At the r²SCAN+rVV10 level, an unsupported (111) nanosheet comprising 5 cationic layers of orthorhombic Pca21-HfO$_{2}$ (polar axis c, with 2 H2O taken up on each face per 45 Å² cell) (remark: the same calculation in HSE06 missed its lab check; sensitive to the arrangement of H; the k-mesh can miss a band edge) shows an E$_{vac}$ − E$_{VBM}$(bulk) at the positive polar surface of 6.42 eV and a bulk-referenced ionization potential of the negatively polarized surface of 8.06 eV.

According to r2SCAN, an O vacancy near the interface of amorphous HfO2 on amorphous In3GaZn2O8 (0.5 Å into the amorphous In3GaZn2O8 from interface 1) (remark: one site in one model; a metastable level in HSE06; the glass itself may hold the carrier; the same calculation in HSE06 missed its lab check) has a (+1/0) charge transition level above the VBM of amorphous In$_{3}$GaZn$_{2}$O$_{8}$ of 0.31 eV.

According to r²SCAN+SOC + Boltzmann transport, ZrCo2Si2 (I4/mmm) (remark: the same calculation in r2SCAN missed its lab check) has a ρ$_{a}$(673 K), phonon-limited of 44.7 μΩ-cm, an electrical resistivity due to phonon scattering at 673 K, current along c of 18.9 μΩ-cm and a direction-averaged phonon-limited resistivity at 673 K of 30.7 μΩ-cm.

According to optB88-vdW//rev-vdW-DF2, the reaction CHCHCCHCHC* → CCHCHCCHC* + H* on Ru(10-11) (remark: the same calculation in rev-vdW-DF2 missed its lab check) has a transition-state energy relative to the adsorbed reactant of 0.50 eV.

According to optB88-vdW//rev-vdW-DF2, the reaction 3 Al(CH3CH(CH2)CH3)3(g) + Ti(C6H6)2(g) → Al3Ti(s) + 2 C6H6(g) + 9 CH3C(CH2)CH3(g) + 9/2 H2(g) (remark: this method missed its lab check, putting depositions too far uphill) has an electronic energy change of the reaction, ΔE of 5.11 eV, a Gibbs reaction energy at 200 °C, all gases at 1 bar each of -4.10 eV, a Gibbs reaction energy at 300 °C, all gases at 1 bar each of -5.76 eV and a Gibbs reaction energy at 400 °C, all gases at 1 bar each of -7.41 eV.

At the LAK on r²SCAN geometries level, an In atom (bonded to 4 O; 3.34 Å from the defect) at interstitial H (charge -1; as a hydroxyl; nearest metals Zn at 2.4 Å, Zn at 2.5 Å, Zn at 2.7 Å, In at 3.2 Å and Ga at 3.3 Å) in a-InGaZnO$_{4}$ (low density, 5.53 g/cc) (remark: such values missed their lab check, which had only other elements; a learned potential made the glass; it may ionize in a larger cell; metals trap two of the electrons, and in HSE06 such forms are almost never as stable as charge +1; includes a lasting rearrangement of the glass) shows a ¹¹⁵In C_Q of -279 MHz.

At the HSE06 ΔSCF on r²SCAN geometries level, a Ga atom (neighbours O at 1.81, 1.83, 1.89 and 1.91 Å; nearest metal In at 3.03 Å) in amorphous indium gallium zinc oxide with an atomic ratio of In:Ga:Zn = 1:3:2 (defect-free, quenched sample 4) (remark: not checked against measurements; a learned potential made the glass) shows a XPS chemical shift ΔE$_{b}$ of the Ga 2p level relative to its mean in the defect-free film of -0.02 eV.

According to r2SCAN, an O atom (bonded to 1 Ga and 3 Zn; 3.76 Å from the defect) at interstitial H (charge +1; as a hydroxyl; nearest metals Ga at 2.4 Å, Zn at 2.6 Å, Zn at 2.7 Å, Zn at 2.8 Å and Ga at 3.2 Å) in amorphous In-Ga-Zn oxide (In:Ga:Zn = 1:3:6) (remark: such values missed their lab check; a learned potential made the glass; the sign means little, as η is near 1) has a ¹⁷O quadrupole coupling constant (C_Q) of -3.19 MHz and a quadrupole asymmetry parameter η of 1.

According to r²SCAN+rVV10, AlN (wurtzite), B content 8.33% of all cation sites, adjacent basal planes filled in turn by B (stress-free, Al44B4N48 cell) (remark: this method missed its lab check) has an electromechanical coupling factor kt² of 6.5 %.

At the optB88-vdW//rev-vdW-DF2 level, the reaction Ni(tmeda)Cl2(g) + 2 SiH4(g) → NiSi(s) + tmeda(g) + SiCl2(g) + 4 H2(g) (tmeda: tetramethylethylenediamine) (remark: this method missed its lab check, putting depositions too far uphill) shows an electronic energy change of the reaction, ΔE of -0.45 eV, a Gibbs reaction energy at 200 °C, all gases at 1 bar each of -2.64 eV, a Gibbs reaction energy at 300 °C, all gases at 1 bar each of -3.03 eV and a Gibbs reaction energy at 400 °C, all gases at 1 bar each of -3.44 eV.

According to B2GP-PLYP-D3(BJ)//ωB97X-D3(BJ), dissociative electron attachment to gas-phase PO$_{2}$F yielding POF⁻ + O (remark: not checked against measurements) has a minimum energy thermochemically required for the reaction at 0 K of 3.90 eV.

According to ωB97M-V//r²SCAN+rVV10, the reaction Al(CO)* + 3 F* → Al vacancy + AlF3(CO)(g) at a top Al atom (originally bonded to 3 F and 3 O) on fluorinated (0001)-oriented alpha-phase Al$_{2}$O$_{3}$, fluorine areal density 10.2×10¹⁴ cm⁻² (in a rebuilt form of the surface, 1.37 nm² cell) (remark: not checked against measurements; the starting site has a lower form; the surface has many rebuilt forms, and lower ones may exist) has a desorption energy (E$_{des}$) of the etch product of 4.74 eV.

According to r²SCAN+rVV10, one HCl molecule in hydrogenated amorphous silicon carbide (SiC:H) with 42% H (modelled as Si40C44H60) (at one cell's lowest site, centred 2.29 Å from the nearest atom of the undisturbed glass, closest contact H to C 1.70 Å, at rest) (remark: the glass is a bond-switching model; for the intact gas, which may also react with the glass) has a maximum guest harmonic frequency in the frozen-host approximation of 2000 cm^-1, a 2nd highest guest harmonic frequency in the frozen-host approximation of 720 cm^-1, a 3rd highest guest harmonic frequency in the frozen-host approximation of 620 cm^-1, a rigid-host harmonic frequency ω of guest mode 4 (in descending order of frequency) of 210 cm^-1, a rigid-host harmonic frequency ω of guest mode 5 (in descending order of frequency) of 110 cm^-1 and a rigid-host harmonic frequency ω of guest mode 6 (in descending order of frequency) of 50 cm^-1.

According to RPBE//rev-vdW-DF2, N(CH$_{3}$)$_{2}$* on O-precovered Mo(110), 10.7 O nm⁻² (1.12 nm² cell) (remark: the same calculation in rev-vdW-DF2 missed its lab check on clean surfaces; the layer has a lower arrangement that the search missed) has an E$_{form}$ (ref. CH$_{4}$(g), NH$_{3}$(g), H$_{2}$(g)) of 2.11 eV and a weakening of adsorption relative to the clean surface (positive if weaker) of 0.29 eV.

According to optB88-vdW//rev-vdW-DF2, CF$_{2}$O(ads) → CF$_{2}$(ads) + O(ads) on the Co(0001) surface (remark: not checked against measurements) has a reaction energy E$_{rxn}$, non-interacting separate adsorbates of -0.31 eV.

According to RPBE//r²SCAN+rVV10, tetrakis(ethylmethylamido)hafnium adsorbed on bare Cu(100) slab (1.01 nm² cell) (remark: not checked against measurements; crowded by its periodic images) has a molecular adsorption energy (negative if bound) of 1.67 eV.